DFT results

NaIn2GaBr4 (P2/m), on the lattice of NaIn2GaI4 by Hartree-Fock -> calculated smallest direct gap 7.603 eV
BaMg2As2 (I4/mmm) by DFT (r2SCAN) -> density 4.308 g/cm³, mean distance to the nearest neighbour 2.853 Å, lattice constant a 4.334 Å, lattice constant c 13.78 Å, mean distance from the As site to its 4 nearest neighbours 2.666 Å
monoclinic In3AlSb3As (Cm, #8) by AM05 (remark: doubtful: the gap is so narrow that the bands may be crossed or inverted) -> calculated band gap 0.02 eV
Zn2SiO4 (I-42m) by PBEsol+D3(BJ) -> electron effective mass 0.35 electron masses
tetragonal InGa (P4/mmm, #123) by hybrid DFT (HSE06) (remark: doubtful: it includes the strain energy of another functional's geometry) -> formation energy 0.06 eV per atom
tetragonal Zn2SiTe4 (I-42m, #121) by LAK -> formation energy -0.36 eV per atom
trigonal GeGaSbSe (P3m1, #156) by BEEF-vdW -> volume 30.3 Å³ per atom
rhombohedral Pd3S2 (R32, #155) by hybrid DFT (HSE06) -> calculated band gap 0.00 eV
ZrRu3B (Pm-3m) by HISS+SOC -> Poisson's ratio (Hill average) 0.230, longitudinal speed of sound in a polycrystal 7.262 km/s, transverse speed of sound in a polycrystal 4.303 km/s, elastic Debye temperature 596.3 K
monoclinic CsInTe2 (C2, #5) by SOGGA -> formation energy -0.61 eV per atom
cubic CoRh2In (Fm-3m, #225) by MACE-MPA-0 (machine-learned potential) -> shear modulus (Hill average) 37.01 GPa, Young's modulus (Hill average) 103.7 GPa, elastic constant C11 182.9 GPa, elastic constant C12 171.1 GPa, elastic constant C44 96.73 GPa, Poisson's ratio (Hill average) 0.401
tetragonal Hg2BrI (P4_2cm, #101) by DFT-LDA -> density of states within about 0.2 eV of the Fermi level 0.979 states/eV per atom
IrO2 (P42/mnm), +3.38% shear strain between [100] and [001] by WC -> density of states within about 0.2 eV of the Fermi level 0.480 states/eV per atom, energy relative to the unstrained cell 4.235 meV/atom, shear stress 3.793 GPa
Hf6Nb2CrIn3 (Cmmm) by DFT (PBEsol) -> calculated band gap 0.00 eV
Ba2WO5 (Pnma), +1% uniaxial strain along [001] by DFT (PBEsol) -> static dielectric constant 64.0
rhombohedral Ge4As7N (R3, #146) by HSEsol -> volume 18.4 Å³ per atom
orthorhombic SrHfO3 (Cmcm, #63), under biaxial strain of +3% in the (010) plane, other dimensions fixed by DFT (PBEsol) -> lowest optical phonon at the zone centre (negative if imaginary) -80.09 cm⁻¹, mean electronic relative permittivity 4.470, long-wavelength refractive index (mean over directions) 2.114
tetragonal Fe3Co4Ge (P4/mmm, #123), pressure: 8 GPa by vdW-DF2 -> density of states within about 0.2 eV of the Fermi level 0.761 states/eV per atom, spin polarisation near the Fermi level -55.53 %, largest spin moment on one atom 2.759 μB
tetragonal Al4NPAs2 (I-4, #82) by PET-OMAD-S+D3(BJ) (machine-learned potential) (remark: without LO-TO splitting) -> highest zone-center phonon 597 cm⁻¹
tetragonal MgLaAgSi2 (I-4m2, #119) by MACE-MPA-0 (machine-learned potential) -> bulk modulus 78 GPa
monoclinic Lu2NbBiO8 (C2, #5) by hybrid DFT (HSE06) -> calculated band gap 3.03 eV
trigonal RbMgInBr6 (P312, #149), lattice parameters set to RbCdInBr6 values by DFT (PBEsol) -> static dielectric constant 6.9
tetragonal VPd (P4/nmm, #129) by optPBE-vdW -> density of states within about 0.4 eV of the Fermi level 1.096 states/eV per atom
monoclinic MgCdPb4S2Se4 (Cm, #8) by PET-MAD-S 1.6 (machine-learned potential) -> volume 27.9 Å³ per atom